Task: estimate the r2SCAN+rVV10 result for C17H12ClNO (space group P-1, #2).
Answer: C11 26.6 GPa, C12 12.1 GPa, C13 5.2 GPa, C22 14.3 GPa, C23 9.0 GPa and C33 27.0 GPa